Calculated properties

Formula & Symmetry & Case & Method & Remark & Result \\
\hline
Li2TeCl6 & P-31m & (10-12) surface & r²SCAN+D4 & - & E_surf 0.14 J/m^2 \\
(101)-oriented Cd₂Si₂Sb₃P surface & C2 & - & r²SCAN & - & ionization energy 4.98 eV \\
Pb₃TiO₅ & P4mm & - & r²SCAN & - & atomic volume 17.1 Å³ per atom \\
FeCo₂ & P4/mmm & - & r²SCAN & - & magnetic moment per atom 2.21 μB/atom \\
LaIr₂Al₉ & I4₁/amd & - & r²SCAN & - & magnetic moment per atom 0.00 μB/atom \\
(114̄)-oriented CdIn₄Sb₄Se surface & Cm & - & r²SCAN+rVV10 & - & E_surf 0.53 J/m^2 \\
BaCuSn₃ & I4mm & - & r²SCAN+rVV10 & - & Wulff-shape surface energy Σγ_hkl A_hkl/ΣA_hkl 0.705 J/m^2; ECS flatness 1; elongation of the Wulff shape 1.09; Wulff shape sphericity Ψ 0.94; ΔE_f (5 nm particle) -0.311 eV/atom \\
Pr₂Ni₂Sn & Immm & - & r²SCAN & 4f levels left out & computed E_gap 0.00 eV \\
Ca₂ZrO₄ & Pbam & - & r²SCAN+rVV10 & - & atomic volume 13.1 Å³ per atom \\
(100)-oriented Ca₃Mo₂O₇ surface & Cmc2₁ & - & HSE06, as a correction to r²SCAN & - & electron affinity (EA) from the HSE06 hybrid functional 1.30 eV; HSE06 ionisation potential (IP) 2.85 eV \\
AlRuO4 & P21/c & - & r²SCAN & - & computed E_gap 0.53 eV \\
Ca7Ta12SiO38 & R3 & (01-12) surface & r²SCAN & perhaps lowered by a distortion & E_surf 0.88 J/m^2 \\
GdFe₂GeC & Cmcm & - & r²SCAN & - & formation energy per atom -0.34 eV/atom \\
Sr7W4O19 & C2/m & interstitial Na & the study of a defect (r²SCAN, against HSE06's band edges, with one trapped carrier's self-interaction removed) & - & mid-gap defect formation energy in the most favourable chemical-potential limit 1.16 eV; formation energy of the interstitial with the Fermi level at midgap, referenced to the pure element 0.26 eV \\
ordered Ga₀.₅Al₀.₅Sb & P4̄m2 & - & r²SCAN & - & magnetic moment per atom 0.00 μB/atom \\
(101̄4)-oriented CaZrN₂ surface & R3̄m & atoms: as cut & HSE06, as a correction to r²SCAN & - & HSE06 ionisation potential (IP) 4.19 eV; electron affinity (EA) from the HSE06 hybrid functional 2.78 eV \\
Li₅GaGe₂O₈ & P2₁ & - & HSE06 & - & computed E_gap 5.04 eV \\
Ti3Pd7 & P4/mmm & - & r²SCAN & - & ρ_calc 9.72 g/cc; E_compound − E_competing phases 57 meV atom⁻¹; cohesive energy 4.87 eV/atom; DOS at the Fermi level 0.46 per eV per atom \\
La₂GeH₂ & I4/mmm & - & r²SCAN & - & formation energy per atom -0.81 eV/atom \\
CaPdBi & Pnma & - & r²SCAN+rVV10 & - & elongation of the Wulff shape 1.04; ECS flatness 1.16; relative area of the most exposed facet family in the Wulff construction 30 %; Wulff-shape surface energy Σγ_hkl A_hkl/ΣA_hkl 0.902 J/m^2; ΔE_f (5 nm particle) -0.653 eV/atom; Wulff shape sphericity Ψ 0.95 \\
Sn15CH64 & P1 & (1-20) surface & r²SCAN+rVV10 & - & E_surf 0.08 J/m^2 \\
MnPd₆Sb & P4/mmm & - & r²SCAN & - & magnetic moment per atom 0.00 μB/atom \\
YB12 & Fm-3m & (110) surface & r²SCAN & - & oxygen adsorption energy calculated with the r²SCAN functional -2.458 eV \\
ordered Hf₁.₅Zr₀.₅N & C2/m & S interstitial & r²SCAN & - & binding energy E_b of one inserted S atom 1.95 eV; relaxation volume of one S interstitial 11.7 Å³; total magnetic moment of the cell with one extra S atom relative to the pristine cell 0.00 Bohr magnetons \\
Bi₇CdGe₈Te₂₀ & P3m1 & - & r²SCAN+D4 & - & atomic volume 30.9 Å³ per atom \\
MgGa₂GeN₄ & I4̄2m & gap: HSE06, wavelength: 589, thickness: 500 & an independent-particle absorption spectrum (r²SCAN, shifted to HSE06's gap) & - & computed optical absorption edge minus bandgap 0.05 eV; refractive index at 589 nm 2.25; 589 nm birefringence 0.020 \\
Nb₂CS MAX phase & - & - & r²SCAN+rVV10 & - & specific surface energy of the easiest face in its most favourable termination 0.69 J/m^2; Φ (lowest-energy face, lowest-energy termination) 5.80 eV \\
Na3SbSe3 & P213 & As on Se's site & the study of a defect in HSE06 (on r²SCAN+rVV10's structures) & - & E_C − E_D (HSE06) 1.67 eV; E_A − E_VBM of the defect (HSE06) 1.22 eV; HSE06 energy separation between the deepest defect level and the nearest band edge 1.22 eV \\
In₂₄NbAs₇O₅₆ & C2 & - & r²SCAN & - & formation energy per atom -1.74 eV/atom \\
NaIn & Fd3̄m & - & r²SCAN & - & shear modulus 17 GPa; Young's modulus E 43 GPa \\
W11Al4 & P-1 & - & r²SCAN & - & shear modulus 114 GPa; Young's modulus E 297 GPa \\
ordered Mg₀.₂Cd₀.₈S & P3m1 & - & r²SCAN & - & magnetic moment per atom 0.00 μB/atom \\